Simulation summary

1. cubic CdS [F-43m], biaxially strained by -2.25% in the (111) plane, cell otherwise fixed: DFT-PBEsol effective mass of electrons 0.12 m_0 [lab value: unstrained CdS (wurtzite, P63mc): electron mass = 0.208 m_e]
2. cubic InP [F-43m], ε_biax = +2% in the (111) plane: DFT (LDA) (remark: doubtful: the gap is so narrow that the bands may be inverted) effective mass of electrons 0.03 m_0 [lab value: unstrained InP (F-43m): electron mass = 0.077 m_e (at Γ)]
3. B3 AlAs, uniaxial strain ε = -2% along [111]: DFT-PBEsol effective mass of electrons 0.31 m_0 [lab value: unstrained AlAs (F-43m): electron mass = 0.71 m_e (density-of-states, X minimum)]
4. BaMg2Sb2 [P-3m1]: GLLB-SC effective mass of electrons 0.34 m_0
5. ordered In0.5Al0.5Sb [P-4m2], lattice parameters set to GaAlSb2 values: DFT-r2SCAN effective mass of electrons 0.26 m_0
6. Li8Se3O [Pm-3m]: DFT-r2SCAN effective mass of electrons 0.43 m_0
7. Au2S [Pn-3m]: DFT-PBE effective mass of electrons 0.44 m_0
8. LiPN2 [I-42d], at 15 GPa: PBEsol+D3 effective mass of electrons 0.42 m_0
9. BN [F-43m], +2% biaxial strain in the (001) plane: non-SCC DFTB (tight binding) effective mass of electrons 0.59 m_0
10. CuAu-ordered Ga0.5Al0.5N [P-4m2], ε_biax = +2.4% in the (001) plane: LAK effective mass of electrons 0.26 m_0
11. Mg2ZnO3 [I4/mmm], +2.25% biaxial strain in the (001) plane: MS2 effective mass of electrons 0.29 m_0
12. 3C-SiC [F-43m], at 9 GPa: DFT (LDA) effective mass of electrons 0.29 m_0 [lab value: SiC (zincblende, F-43m) at ambient pressure: electron mass = 0.31 m_e]
13. Li2CAs2 [I4/mmm]: DFT-PBEsol (remark: doubtful) effective mass of electrons 0.21 m_0
14. NaLi2P [Fm-3m]: DFT-r2SCAN effective mass of electrons 0.32 m_0
15. half-Heusler NbFeSb: revTPSS effective mass of electrons 0.31 m_0
16. TiSiO4 [F-43m]: LDA+U effective mass of electrons 4.55 m_0
17. berndtite (SnS2) [P-3m1], ε_biax = -0.5% in the (0001) plane: LDA (VWN) effective mass of electrons 0.36 m_0
18. zincblende GaP [F-43m], ε_biax = -2.25% in the (001) plane: DFT-PBE effective mass of electrons 0.32 m_0 [lab value: GaP (F-43m): electron mass = 0.25 m_e (n-type, cyclotron mass, B along [100], pulsed-field cyclotron resonance)]
19. antifluorite Rb2S [Fm-3m], uniaxial strain ε = +2.25% along [001]: PW91 effective mass of electrons 0.34 m_0
20. ordered Sc0.5Al0.5N [P3m1]: GLLB-SC effective mass of electrons 0.33 m_0
21. InBN2 [P-4m2]: DFT-PBEsol effective mass of electrons 0.16 m_0
22. AlScIn2N4 [I-4m2]: DFT-r2SCAN effective mass of electrons 0.18 m_0
23. BeCdZnTe3 [P3m1]: DFT-PBEsol effective mass of electrons 0.11 m_0
24. rocksalt CsF: PBE+D3 effective mass of electrons 0.42 m_0